{"formula": "CuAu3Be4", "sg": "R3", "xc": "r2SCAN meta-GGA", "atomic volume [Å3/atom]": 12}
{"formula": "LaCdTiNbO7", "sg": "Imma", "xc": "DFT (PBEsol)", "atomic volume [Å3/atom]": 13}